Computed values

low-density amorphous InGaZnO4 (mass density 5.24 g/cm³) containing an F_i defect, site where it relaxes to a fluoride ion in the -1 charge state, F coordinated to Zn (2.05 Å) and In (2.19 Å), Fermi level at the CBM, relative to ½F2
functional: HSE06
remark: a learned potential made the glass; not checked against measurements; one site in one model
formation energy (charge -1): -3.18 eV

In-Ga-O in the amorphous phase (In:Ga at. ratio 1:2), O atom (bonded to 1 In and 3 Ga; 3.44 Å from the defect) at an O vacancy (charge 0; the missing O was bonded to 1 In and 2 Ga; nearest metals Ga at 1.6 Å, In at 1.7 Å, Ga at 1.9 Å, Ga at 3.0 Å and Ga at 3.4 Å)
functional: LAK on r2SCAN geometries
remark: such values missed their lab check; a learned potential made the glass
quadrupole coupling C_Q of ¹⁷O: 1.94 MHz

In-Ga-O in the amorphous phase (In:Ga at. ratio 1:1), O atom (bonded to 3 In and 1 Ga; 2.80 Å from the defect) at an O vacancy holding one H (charge -1; as H on metal; the missing O was bonded to 3 In and 1 Ga; nearest metals Ga at 1.5 Å, In at 2.4 Å, In at 2.4 Å, In at 2.5 Å and Ga at 3.6 Å)
functional: r2SCAN
remark: not checked against measurements; a learned potential made the glass; it may ionize in a larger cell; metals trap two of the electrons, and in HSE06 such forms are almost never as stable as charge +1; without the cell's charged background, about 0.2 eV higher per unit of positive charge; with the core hole its sign may differ
initial-state O 1s binding-energy shift (relative to its element's mean in the defect-free film): 0.04 eV
initial-state O 1s binding-energy shift (relative to the same atom without the defect): -0.01 eV

formation of [Ag(C2O4)2]³⁻ and 2 H2O from [Ag(C2O4)(H2O)2]⁻ and C2O4²⁻ in water, ligand, in any protonation state: oxalate
functional: LC-ωPBE-D3(BJ)/SMD//B3LYP-D4 with no outer waters
remark: the same calculation in ωB97M-V/SMD missed its lab check; the method's mean absolute error on like measurements is 10.4 log units
log10 of the binding constant at 25 °C: 3.9

Zn6 cluster on Cu(111), no chemical reaction with the support
functional: RPBE
remark: the same calculation in r2SCAN+rVV10 missed its lab check; a larger cell may hold a lower, longer shape
energy of the heaped or upright form less the flat-lying form: 0.03 eV

tetragonal GeO2, point defect Ni_Ge, net spin moment: 1 μB for charge -1, 2 μB for charge -2
functional: HSE06 + one-dimensional multiphonon theory
remark: from an extrapolated curve; other routes probably dominate; such values missed their lab check badly, and real capture can be far faster
direct multiphonon capture cross-section at 300 K (hole capture at charge -2): 9.1e-23 cm²
direct multiphonon capture cross-section at 150 K (hole capture at charge -2): 1.2e-22 cm²
direct multiphonon capture cross-section at 450 K (hole capture at charge -2): 1.3e-22 cm²
direct multiphonon capture coefficient at 300 K (hole capture at charge -2): 9.4e-16 cm³/s
activation energy of the capture cross-section near 300 K (hole capture at charge -2): 0.01 eV

dissociation of adsorbed CoF2 into adsorbed CoF and F on the Co/Si-terminated CoSi2(110) surface
functional: rev-vdW-DF2
remark: this method missed its lab check
activation barrier from the adsorbed reactant: 0.49 eV

polar o-HfO2 with 18.8% of the cations replaced by Eu and 4.69% of the O sites left vacant as compensation, zero pressure, one Hf26Eu6O61 SQS
functional: LDA
remark: not checked against measurements; the polar phase is strongly distorted; a more distorted form of the stress-free polar phase is lower
lattice constant a: 5.176 Å
lattice constant b: 5.083 Å
lattice constant c: 5.105 Å

interstitial H near the interface of amorphous HfO2 on monolayer WS2, 5.6 Å into the amorphous HfO2 from interface 2, bonded to 1 O at charge +1, bonded to 3 Hf at charge -1, Fermi level at the VBM of monolayer WS2, against H2 molecules
functional: r2SCAN+rVV10
remark: one site in one model; its depth differs with its charge; not checked against measurements
formation energy (charge +1): -1.83 eV

gas-phase dissociation NiF(iPr-amd) → NiF + iPr-amd, iPr-amd: N,N'-diisopropylacetamidinato
functional: PBE0-D3(BJ)//ωB97X-D3(BJ)
remark: not checked against measurements
bond dissociation energy at 0 K: 3.98 eV

amorphous In-Ga-Zn-O (In:Ga:Zn = 5:1:6), Ga atom (bonded to 5 O at 1.84 to 2.08 Å), sample 5, generated by quenching, no defect introduced
functional: r2SCAN
remark: such values missed their lab check; a learned potential made the glass
quadrupole coupling C_Q of ⁷¹Ga: 12.4 MHz
field-gradient asymmetry η: 0.56

wurtzite AlN (P63mc), Mg on Al's site next to a vacancy of N, charge +1, spin 1/2, about Cs symmetry, nucleus: Al with 3 N at 1.83 to 1.85 Å, with the most spin, mean of 2 alike
functional: HSE06
remark: the isotropic part lacks core polarization
isotropic ²⁷Al hyperfine coupling a: 59.5 MHz
axial ²⁷Al hyperfine coupling b (A∥ = a + 2b): 13.6 MHz

Si in bcc W (at the Σ13 (431)[-111] STGB), substitutional (W replaced), solute loading 0.98 atoms per nm²
functional: PBEsol with spin–orbit coupling + Landauer transport
remark: the same calculation in r2SCAN missed its lab check on pure metals' clean boundaries; the functionals differ widely on the added resistance; may not be converged
specific resistance added to the clean boundary's: 0.060 fΩ m²
specific resistance: 1.61 fΩ m²
mean electron reflection probability: 55.2 %
Landauer conductance per area: 0.3439 ×10¹⁵ S/m²

system of one Ar atom and a single unsupported 1H-WSe2 sheet without defects, in its energy well inside the pore
functional: HSE06-D3(BJ) on r2SCAN+rVV10 geometries
remark: bonds of the sheet break open; new bonds form within the sheet
size of the largest atomic moment that opposes the main one (in its PAW sphere): 0.50 μB
size of the largest atomic moment (in its PAW sphere): 0.50 μB
calculated gap between the filled and empty levels at Γ (in a periodic sheet of 81 atoms): 1.07 eV

the reaction Hf(CH3)2Cp2* → Hf(cyclo[CCHCHCHCH])(CH3)2(Cp)* + H* on Hf/N-terminated HfN(100)
functional: r2SCAN+rVV10//rev-vdW-DF2
remark: this method puts whole depositions too far uphill; an adsorbed state has a lower form, perhaps behind a barrier
reaction energy (each species adsorbed separately): -2.30 eV

reaction Ru(EtCp)(dmpd)* → Ru(EtCp)* + dmpd* on Ru(10-15) precovered with 5.9 CO per nm², 1.69 nm² cell, dmpd: 2,4-dimethylpentadienyl
functional: harmonic transition-state theory on r2SCAN+rVV10//rev-vdW-DF2
remark: the same calculation in rev-vdW-DF2 missed its lab check on clean surfaces' barriers; the barrier may be too high, as the path starts above the reactants' lowest state; any barrier to entering the layer is left out; only an estimate, as no saddle converged; may be too fast, as any rise to the separated fragments isn't counted
log10 of the reaction probability per collision from the gas (300 °C, if the layer doesn't block it): 0.0

alpha-Al2O3, point defect C_O, M_tot = 1 μ_B at q = +5, M_tot = 0 μ_B at q = +4, metastable state at q = +4
functional: DD-r2SCAN
remark: it has rearranged away from the named sites; one charge is never the lowest (negative U); the same atoms are lower as another defect; an unsure charge correction
transition level above valence band (+5/+4): 1.76 eV
transition level below conduction band (+5/+4): 8.39 eV

ordered Mg0.5Zn0.5Se (P-4m2), point defect W_Zn, alloy with ordered site occupancies
functional: HSE06
distance from the W atom to its nearest neighbour, Se (charge +1): 2.49 Å
displacement of the W atom from the lattice site (charge +1): 0.10 Å
distance from the W atom to its nearest neighbour, Se (charge 0): 2.55 Å
displacement of the W atom from the lattice site (charge 0): 0.02 Å
distance from the W atom to its nearest neighbour, Se (charge -1): 2.53 Å
displacement of the W atom from the lattice site (charge -1): 0.62 Å

amorphous In-Ga-Zn-O (In:Ga:Zn = 3:1:1), O atom (bonded to 2 In and 1 Ga; 2.79 Å from the defect) at interstitial H (charge -1; as H on metal; nearest metals In at 1.9 Å, In at 2.2 Å, Ga at 2.8 Å, Zn at 2.9 Å and In at 2.9 Å)
functional: LAK on r2SCAN geometries
remark: such values missed their lab check; a learned potential made the glass; usually not the lowest form at this charge
quadrupole coupling C_Q of ¹⁷O: 5.30 MHz

Ge(110), with one H on each top Ge atom, after adsorbing 0.7 HF per nm², 1.36 nm² cell
functional: RPBE//r2SCAN+rVV10
remark: a rebuilt layer, which a real surface needn't reach; r2SCAN+rVV10 missed its lab check on level shifts
shift of the vacuum level from the unmodified surface (against the potential deep in the slab): 0.41 eV

reaction Ti(C6H6)2(g) + 3/2 SiH3Cl(g) → TiSi(s) + 2 C6H6(g) + 1/2 SiHCl3(g) + 2 H2(g)
functional: ωB97M-V with measured sublimation enthalpies and rev-vdW-DF2's formation energy of the solid
remark: this method missed its lab check
reaction enthalpy at 298 K: -2.61 eV

rock salt AlN with C on 4.17% of the anion sites and O on 4.17% of the anion sites, fully relaxed Al48C2N44O2 supercell
functional: r2SCAN
remark: not checked against measurements
lattice constant a: 4.049 Å

wet-etch step in which aqueous HF2⁻ breaks the In-N bond of the InN cluster model InF2(H2O)-NHIn(OH)2(H2O), microsolvated by 3 extra waters, 1 mol/L etchant, metal binds the entering ligand first
functional: ωB97M-V/SMD//B3LYP-D4
remark: this method missed its lab check; includes the metal's uptake of water; the metal may hold too few waters; forms with a further bridge, which can be much lower, were left out
electronic energy of the reactant complex relative to the separated reactants: -156.6 kJ/mol
electronic energy of the first transition state relative to the separated reactants (In-F forms and In-O breaks): -130.9 kJ/mol
electronic energy of the intermediate relative to the separated reactants (with the bond whole and a new group other than water on the metal): -173.3 kJ/mol
electronic energy of the second transition state relative to the separated reactants (In-N breaks and H transfer): -96.0 kJ/mol
electronic energy of the product complex relative to the separated reactants: -166.9 kJ/mol

m-HfO2, nearest-neighbor Sr_Hf–Ba_Hf pair, charge -2, on the O site with 3 Hf at 2.04 to 2.14 Å, atom: Ba with 8 O at 2.35 to 3.29 Å, part of the defect
functional: PBEsol ΔSCF on r2SCAN geometries
remark: such values missed their lab check, which had only other elements
core-level Ba 3d binding-energy shift (relative to Ba on Hf's site at charge -2): 1.12 eV